Formula, Space group, Case, Functional, Remark, Result
single Sr adatom on a free-standing pristine InSe monolayer, -, -, r²SCAN+rVV10, not checked against measurements; may not be converged; a trap on the path costs more to leave, barrier to pass through the sheet from where it lands 0.85 eV
perovskite CaTiO3 with 2 Y for Ca and 2 Al for Ti in 8 formula units, -, "one quasi-random cell, stress-free", DFT-LDA, not checked against measurements; the perovskite cell's tilts and polarity may come from its cation order, energy relative to 0.75 perovskite CaTiO3 + 0.25 perovskite YAlO3 36.4 meV per formula unit
the intermediate in the aqueous cleavage of the Si-C bond of Si(OSiH3)(OH)2-CH3 (a cluster model of a low-k organosilicate) by acid hydrolysis with H3O⁺, -, "3 further explicit waters, etchant at 1 mol/L, dissociative path; at this point: with the bond broken and nothing in its place", B3LYP-D4/C-PCM, -, Si-C distance (bond to the leaving group) 2.862 Å
CH3N(CH2)CH3 adsorbed on Al/Ir-terminated IrAl(110), -, -, rev-vdW-DF2, -, shortest bond from adsorbate C to surface Ir 2.16 Å; shortest bond from adsorbate N to surface Al 2.07 Å; longest C-N bond length within the adsorbate 1.52 Å
reaction Si(CH3)3(N(C(CH3)(NCH3))(CH3))* → Si(CH3)2(N(C(CH3)(NCH3))(CH3))* + CH3* on Ir(111), -, -, r²SCAN+rVV10//rev-vdW-DF2, not checked against measurements, reaction energy (each species adsorbed separately) -1.21 eV
amorphous HfO2 with 6.7 OH per nm², -, "N atom (bonded to 2 N, and to Hf of the surface) of intact adsorbed benzotriazole, coverage 0.84 per nm²", PBEsol ΔSCF on r²SCAN+rVV10 geometries, "not checked against measurements; one small patch, and a learned potential made the glass; less sure, as electrons probably drifted into a level that the hole pulls down", core-level N 1s binding-energy shift (relative to N bonded to 2 N in gaseous benzotriazole) -0.65 eV
the gas-phase dissociative ionization e⁻ + Si2H3 → SiH2⁺ + SiH + 2 e⁻, -, parent molecule: disilenyl radical, CCSD(T)//ωB97X-D3(BJ), not checked against measurements, thermochemical threshold energy at 0 K 11.47 eV
amorphous In2O3 (a-In2O3), -, "O atom (bonded to 4 In; 2.70 Å from the defect) at interstitial H (charge -1; as H on metal; nearest metals In at 1.8 Å, In at 2.2 Å, In at 2.8 Å, In at 3.4 Å and In at 3.5 Å)", LAK on r²SCAN geometries, such values missed their lab check; a learned potential made the glass; usually not the lowest form at this charge, quadrupole coupling C_Q of ¹⁷O -2.09 MHz
(0001)-oriented α-Al2O3 with its surface hydroxylated to 15.3 bridging OH per nm², -, "N atom (in C4H12NSi; bonded to 2 C and Si; accepting an H bond from O) of the adsorbed product of the step O-H* + SiH2(NEt2)2 → O-SiH2(NEt2)* + HNEt2, surface coverage 0.73 nm⁻²", HSE06 ΔSCF on r²SCAN+rVV10 geometries, "its lab check passed, but had no case like this; the product may have lower forms", "core-level N 1s binding energy (from the vacuum level of the adsorbate-free surface, calibrated to one measured line) 402.83 eV"
gas-phase reaction AlH3(AsH3) → AlH3 + AsH3, -, -, r²SCAN-D4//PBE0-D3(BJ), this method missed its lab check, bond dissociation enthalpy at 298 K 51.0 kJ/mol
gaseous Rh(OH), -, name: hydroxorhodium, ωB97M-V//ωB97X-D3(BJ), a ground state's spin is unsure; spin-contaminated, Rh 5s share of the extra electron's orbital in the relaxed anion 76 %; Rh 4d share of the extra electron's orbital in the relaxed anion 18 %; share of the extra electron's orbital in the relaxed anion that lies outside the free atoms' occupied shells 5 %; root-mean-square radius of the extra electron's orbital in the relaxed anion 2.3 Å
[NbOF(OH)3(H2O)]⁻ anion in water, -, distorted octahedral singlet complex, ωB97M-V/SMD//B3LYP-D4 with no outer waters, -, intrinsic atomic orbital charge on Nb 1.84 e; intrinsic atomic orbital charge on the F ligand -0.63 e; mean intrinsic atomic orbital charge per hydroxide ligand -0.51 e; intrinsic atomic orbital charge on the oxo ligand -0.77 e; intrinsic atomic orbital charge on the water ligand 0.09 e; intrinsic atomic orbital charge on the most positive H 0.423 e
wurtzite-type AlN containing Zr at 12.5% of cation sites and charge-balancing cation vacancies at 4.17% of cation sites, -, "zero stress, single Al40Zr6N48 SQS, lowest-energy unconstrained switching path found, 48 f.u. reversed", r²SCAN+rVV10, not checked against measurements, switching barrier 67.0 meV per formula unit
gaseous GeF4(NH3)⁻, -, "doublet, in loosely held pieces, anion of: amminetetrafluorogermanium", ωB97X-D3(BJ), -, Hirshfeld charge on the Ge atom 0.35 e; least positive Hirshfeld charge on one F atom -0.34 e; most positive Hirshfeld charge on one F atom -0.30 e; Hirshfeld spin population on the Ge atom 0.62; lowest Hirshfeld spin population on one F atom 0.04; highest Hirshfeld spin population on one F atom 0.15
4H-SiC, P63mc, "C on Si's site next to F on C's site, in its lowest form at each charge", DD-r²SCAN, not checked against measurements, "lowest principal value of the elastic dipole (positive if it expands the crystal) (charge +1, Fermi level at the valence band top) -14.9 eV; middle principal value of the elastic dipole (positive if it expands the crystal) (charge +1, Fermi level at the valence band top) -2.7 eV; highest principal value of the elastic dipole (positive if it expands the crystal) (charge +1, Fermi level at the valence band top) 6.6 eV"
the reaction CHCHCHC* → CHCHCC* + H* on Si-terminated CoSi2(111), -, -, harmonic transition-state theory on r²SCAN+rVV10//rev-vdW-DF2, the same calculation in rev-vdW-DF2 missed its lab check on barriers, "log10 of the forward rate constant in s⁻¹ (200 °C) -1.0; log10 of the forward rate constant in s⁻¹ (300 °C) 1.6; log10 of the forward rate constant in s⁻¹ (400 °C) 3.4; log10 of the backward rate constant in s⁻¹ (300 °C, per site at unit coverages) 4.6"
an isolated pair of neutral V and Ni atoms, -, "lowest electronic state found, relative to the separate atoms", scalar-relativistic r²SCAN, not checked against measurements, interaction energy (0.2 Å apart) 11730.8 eV; interaction energy (0.25 Å apart) 7115.1 eV; interaction energy (0.3 Å apart) 4567.1 eV; interaction energy (0.35 Å apart) 3095.1 eV; interaction energy (0.4 Å apart) 2195.5 eV; interaction energy (0.45 Å apart) 1575.0 eV
entrance complex for the TaBr4 + SiH3Br abstraction channel of the gas-phase TaBr5 + SiH3 reaction, -, calculated as a doublet, r²SCAN-D4//ωB97X-D3(BJ), not checked against measurements; strong spin-orbit coupling is left out, enthalpy at 298 K relative to the separated reactants -13.5 kJ/mol
structural model 2 of SiO2 on (001)-oriented Si, -, O atom (bonded to 2 Si at 1.62 to 1.64 Å with an angle of 137°; 2.7 Å from the defect's centre; 0.6 Å into the amorphous SiO2 from the interface) at interstitial H (charge +1; 1.9 Å into the Si from the interface) in a stack, r²SCAN ΔSCF on HSE06 geometries, atoms' shifts narrowly missed their lab check; one small model of the interface, core-level O 1s binding-energy shift (relative to the same atom without the defect) 0.85 eV
the gas-phase reaction Ga(SiH3)Cl2 → Ga(SiH3)Cl + Cl, -, -, PBE0-D3(BJ), not checked against measurements, bond dissociation enthalpy at 298 K 410.6 kJ/mol; reaction entropy at 298 K and 1 bar 130 J/(mol K)
SiHMe3 adsorbed on bare amorphous InGaZnO4, -, "undissociated, 0.86 molecules/nm²", r²SCAN+rVV10, "one small patch, and a learned potential made the glass; at best metastable, as a reacted form is lower in r2SCAN+rVV10", deformation energy of the surface 0.15 eV; deformation energy of the adsorbate 0.15 eV; interaction energy of the deformed adsorbate and surface -1.40 eV; nonlocal dispersion term of the adsorption energy -0.30 eV
HfZrO4, Pc, "La on Hf's site, polar orthorhombic phase, Hf and Zr in alternate (001) planes, charge +2, spin 3/2, about C1 symmetry, nucleus: O with 1 O at 2.08 Å, 2 Hf at 2.19 to 2.26 Å and 2 Zr at 2.22 to 2.34 Å, 6.34 Å from the atom with the most spin", HSE, "a lower, rearranged state exists; the defect's images may have set the spin's place", principal ¹⁷O hyperfine value (smallest in size) -1.49 MHz; principal ¹⁷O hyperfine value (middle in size) -1.62 MHz; principal ¹⁷O hyperfine value (largest in size) -67.3 MHz; core-polarization part of the isotropic ¹⁷O hyperfine coupling 18.8 MHz
Σ3 (112)[1-10] symmetric tilt CSL boundary in CsCl-type RuAl with Al substituted by Ru, -, areal concentration: one antisite defect in every 0.87 nm², RPBE, not checked against measurements, Rice-Wang change in the work of separation per antisite atom (negative if embrittling) (antisite atom left where the cleavage finds it) 0.75 eV
bare AlN(10-10) surface, -, "C atom (bonded to 2 O and C, and to N of the surface) of intact adsorbed acetic acid, surface coverage 1.08 nm⁻²", HSE06 ΔSCF on r²SCAN+rVV10 geometries, "its lab check passed, but had no case like this; at best metastable, as a reacted form is lower", "core-level C 1s binding energy (from the vacuum level of the adsorbate-free surface, calibrated to one measured line) 292.72 eV"
cubic TaC, Fm-3m, "one Cl atom captured by the Ta monovacancy, Cl adjacent to 5 Ta and 9 C, with off-site displacement of host C", r²SCAN+rVV10 on rescaled r²SCAN geometries, "not checked against measurements; the small cell strains the interstitial, raising its energy", "binding energy of interstitial Cl to the vacancy (positive if they attract, without zero-point energy) 4.56 eV; binding energy of interstitial Cl to the vacancy (positive if they attract, with zero-point energy from r2SCAN) 4.57 eV"
isolated neutral Cr–Ba atom pair, -, "zero of energy at infinitely separated atoms, lowest electronic state obtained", scalar-relativistic CCSD(T), "not checked against measurements; less sure, as one determinant describes the pair poorly", interaction energy (1.8 Å apart) 6.261 eV
SiCl3OC(CH3)(CHC(CH3)(O)) adsorbed on Si-terminated PtSi(011) (axes b < a < c), -, -, rev-vdW-DF2, "a lower, chelated state may have been missed", zero-point energy change on adsorption 0.01 eV; net Bader charge on the adsorbate -1.38 e; work function change on adsorption (one adsorbate per 1.58 nm²) -0.14 eV; highest harmonic wavenumber of the adsorbate 3079 cm-1
alpha-quartz SiO2, P3221, "Ga_Si center, total magnetic moment 2 μB for q = +1 and 1 μB for q = 0, metastable configuration at q = 0", HISS + one-dimensional multiphonon theory with HSE06 coupling, "from an extrapolated curve; such values missed their lab check badly, and real capture can be far faster", direct multiphonon capture cross-section at 300 K (hole capture at charge 0) 6.6e-16 cm²
hcp Ru(0001) / one sheet of graphene / hcp Ru(0001) junction, -, "stacking order bottom→top, 13:16:13 surface-cell matching, strains up to 0.5%, each layer's close-packed direction rotated by 14°, then 14°, relative to the one beneath, sheet aligned by its zigzag rows", r²SCAN+rVV10, the same calculation in r2SCAN missed its lab check; an idealized interface; a layer is distorted or partly rebuilt, work of adhesion (between the graphene and the upper Ru) 1.39 J/m²
amorphous Ga2O3 (a-Ga2O3), -, "O atom (bonded to 3 Ga; 3.70 Å from the defect) at an O vacancy holding two H (charge +2; as one H on metal and a hydroxyl; the missing O was bonded to 3 Ga; nearest metals Ga at 1.8 Å, Ga at 1.9 Å, Ga at 2.4 Å, Ga at 3.1 Å and Ga at 3.5 Å)", r²SCAN, such values missed their lab check; a learned potential made the glass, quadrupole coupling C_Q of ¹⁷O 5.04 MHz; field-gradient asymmetry η 0.39
clean (110) surface of molybdenum, -, "surface Mo atom (bonded to 10 Mo, and to Ru of the adsorbate; level with the adsorbate-free surface's top heavy atom; one of 2 alike) beside intact adsorbed Ru(EtCp)2, surface coverage 0.89 nm⁻²", r²SCAN on r²SCAN+rVV10 geometries, "partly dissociated, with a bond stretched by over 18%", "Bader charge of Mo (ground state) 0.08 e; Bader charge of Mo (with the core hole, counting its charge) -0.35 e"
gas-phase reaction AlF(OH)⁻ → AlF + OH⁻, -, -, ωB97M-V//ωB97X-D3(BJ), not checked against measurements, dissociation energy at 0 K 3.13 eV